According to DFT-PBEsol, In2Ga3P2As3 (Cm) (+0.5% biaxial strain in the (010) plane) has a maximum distance from In to its first-shell neighbors of 2.633 Å and a strain perpendicular to the (010) plane of -0.302 %.
According to DFT-PBEsol, Al1 In4 Sb5 (#44) (under 1 GPa pressure) has a maximum distance from In to its first-shell neighbors of 2.808 Å and a volume strain εV of -2.190 %.
At the DFT-PBEsol level, In3GaPAs3 (Pm) (-2.4% biaxial strain in the (100) plane) shows a maximum distance from In to its first-shell neighbors of 2.620 Å and a strain perpendicular to the (100) plane of 2.512 %.
According to DFT-PBE, Ga1 In1 N2 (#8) (uniaxially strained by -1.6% along [100]) has a maximum distance from In to its first-shell neighbors of 2.202 Å and an average transverse strain of 0.433 %.
According to PBE+D3(BJ), B4 In2 N3 P3 (#38) (under 4 GPa pressure) has a maximum distance from In to its first-shell neighbors of 2.217 Å and a volume strain εV of -9.173 %.
According to r2SCAN+D3(BJ), In8 S1 Se6 Te1 (#8) (biaxially strained by +0.8% in the (100) plane) has a maximum distance from In to its first-shell neighbors of 2.807 Å.
According to DFT-PBEsol, Ag2 In4 Li1 Na1 S8 (#5) (biaxially strained by +1.5% in the (001) plane) has a maximum distance from In to its first-shell neighbors of 2.502 Å and a strain perpendicular to the (001) plane of -1.520 %.
At the DFT-PBE level, Ge1 In2 O7 Si1 (#8) (biaxially strained by -1.5% in the (100) plane) shows a maximum distance from In to its first-shell neighbors of 2.298 Å and a strain perpendicular to the (100) plane of 1.450 %.
According to DFT (r2SCAN), YSc4InN6 (Amm2) (-2.4% biaxial strain in the (001) plane) has a maximum distance from In to its first-shell neighbors of 2.371 Å and a strain perpendicular to the (001) plane of 2.787 %.
According to DFT-PBEsol, Ga1 In3 N4 (#6) (uniaxially strained by -0.8% along [010]) has a maximum distance from In to its first-shell neighbors of 2.199 Å and an average transverse strain of 0.243 %.
According to DFT-PBE, Cu7 In3 (#5) (uniaxially strained by +2% along [010]) has a maximum distance from In to its first-shell neighbors of 2.992 Å.
According to DFT-PBE, B1 Ga1 In1 Sb3 (#8) (uniaxially strained by +1% along [010]) has a maximum distance from In to its first-shell neighbors of 2.864 Å and an average transverse strain of -0.197 %.